Simulation summary

[r2SCAN+U] MoVTaO6 in P-31c: quadrupole coupling size (V) = 9.69 MHz, highest NQR line (V) = 2.08 MHz, field gradient Vzz (Mo) = 14.3 ×10²¹ V/m², field gradient's asymmetry (Mo) = 0.00, quadrupole coupling size (Mo) = 7.61 MHz, highest NQR line (Mo) = 2.28 MHz
[r2SCAN meta-GGA] Sn2ZnCuBa2 in P-6m2: quadrupole coupling size (Cu) = 19.4 MHz, highest NQR line (Cu) = 9.72 MHz, field gradient Vzz (Zn) = 8.46 ×10²¹ V/m², field gradient's asymmetry (Zn) = 0.00, quadrupole coupling size (Zn) = 25.0 MHz, highest NQR line (Zn) = 7.49 MHz
[r2SCAN+rVV10] Cs2Na2NpTe4 in C2/m: quadrupole coupling size (Na) = 0.543 MHz, highest NQR line (Na) = 0.272 MHz
[r2SCAN+rVV10] ordered Rb0.5Na0.5AuSe in Amm2: quadrupole coupling size (Na) = 1.67 MHz, highest NQR line (Na) = 0.920 MHz
[r2SCAN+rVV10] Ba6Ga2I3Br in C2/m: quadrupole coupling size (Br) = 27.3 MHz, highest NQR line (Br) = 13.7 MHz
[r2SCAN+rVV10] ZnMnTe2 in P-4m2: quadrupole coupling size (Mn) = 8.16 MHz, highest NQR line (Mn) = 2.45 MHz, field gradient Vzz (Te) = -10.1 ×10²¹ V/m², field gradient's asymmetry (Te) = 0.87
[r2SCAN+U] Mn2ZnBa6Cl6F12 in P-3: quadrupole coupling size (Zn) = 0.794 MHz, highest NQR line (Zn) = 0.238 MHz, field gradient Vzz (Mn) = -3.62 ×10²¹ V/m², field gradient's asymmetry (Mn) = 0.00, quadrupole coupling size (Mn) = 28.9 MHz, highest NQR line (Mn) = 8.66 MHz
[r2SCAN meta-GGA] SnInCa2N in P4/mmm: quadrupole coupling size (N) = 4.18 MHz, highest NQR line (N) = 3.14 MHz
[r2SCAN meta-GGA] BaPt4In4 in P42/nmc: quadrupole coupling size (In) = 91.2 MHz, highest NQR line (In) = 14.9 MHz
[r2SCAN meta-GGA] BiNiSb in Pmn21: quadrupole coupling size (Bi) = 235 MHz, highest NQR line (Bi) = 38.8 MHz, field gradient Vzz (Sb) = 12.7 ×10²¹ V/m², field gradient's asymmetry (Sb) = 0.32, quadrupole coupling size (Sb) = 167 MHz, highest NQR line (Sb) = 49.1 MHz
[r2SCAN+rVV10] Bi2MnHo6 in P-62m: quadrupole coupling size (Bi) = 15.9 MHz, highest NQR line (Bi) = 2.64 MHz
[r2SCAN meta-GGA] Al2GaZnLa in I-4m2: quadrupole coupling size (Zn) = 14.8 MHz, highest NQR line (Zn) = 4.45 MHz, field gradient Vzz (Ga) = -5.93 ×10²¹ V/m², field gradient's asymmetry (Ga) = 0.00, quadrupole coupling size (Ga) = 24.5 MHz, highest NQR line (Ga) = 12.3 MHz